Pb$_5$CdSn$_2$Te$_8$ (No. 8) by PET-OMat-S (machine-learned potential) → E$_f$ -0.36 eV/atom
Cu$_2$In (No. 139) by AM05 → E$_f$ 0.05 eV/atom; vs experimental value: Cu2In (η, P63/mmc): formation enthalpy = -24 kJ/mol
BaIrF$_6$ (No. 166) by DFT-r2SCAN → unit-cell parameter a 7.486 angstrom, cell length c 7.260 angstrom, density 6.271 g/cm3, mean distance to the closest neighbouring atom 2.057 angstrom
In$_3$Te$_4$ (No. 12) by PET-OMat-S (machine-learned potential) (remark: without LO-TO splitting) → highest optical phonon frequency at Γ 147 cm⁻¹